Computed values

According to ωB97M-V//ωB97X-D3(BJ) (ωB97X-V for some structures), the gas-phase silylation WOF4 + SiH4 → WO(SiH3)F3 + HF has a Eckart tunneling factor at the highest transition state (100 °C) of 2.6, a Eckart tunneling factor at the highest transition state (200 °C) of 1.8, a Eckart tunneling factor at the highest transition state (300 °C) of 1.5 and a Eckart tunneling factor at the highest transition state (400 °C) of 1.3.